r2SCAN run on MnIr2(103) (space group I4/mmm, tetragonal), slab: large finished: r²SCAN adsorption energy of N = -0.26 eV, r²SCAN adsorption energy of O = -0.38 eV, r²SCAN adsorption energy difference ΔE_N* − ΔE_O* = 0.12 eV
r2SCAN run on CoIr2Zn (space group P-6m2), (0001) surface, slab: large finished: r²SCAN adsorption energy of N = -0.29 eV, r²SCAN adsorption energy of O = 0.24 eV, r²SCAN adsorption energy difference ΔE_N* − ΔE_O* = -0.53 eV
r2SCAN run on IrZn(0001) (space group P-6m2, hexagonal), slab: large finished: r²SCAN adsorption energy of N = -0.98 eV, r²SCAN adsorption energy of O = -0.08 eV, r²SCAN adsorption energy difference ΔE_N* − ΔE_O* = -0.90 eV
r2SCAN run on CoNi2OsRhIr2Pt3(001) (space group P4mm, tetragonal), slab: large finished: r²SCAN adsorption energy of N = -0.58 eV, r²SCAN adsorption energy of O = 0.06 eV, r²SCAN adsorption energy difference ΔE_N* − ΔE_O* = -0.64 eV
r2SCAN run on Tc3Si(10-4) (space group C2/m, monoclinic), slab: large finished: r²SCAN adsorption energy of N = -1.91 eV, r²SCAN adsorption energy of O = -1.51 eV, r²SCAN adsorption energy difference ΔE_N* − ΔE_O* = -0.40 eV
r2SCAN run on Os3Ir2B(0001) (space group P-6m2, hexagonal), slab: large finished: r²SCAN adsorption energy of N = -1.25 eV, r²SCAN adsorption energy of O = -0.42 eV, r²SCAN adsorption energy difference ΔE_N* − ΔE_O* = -0.83 eV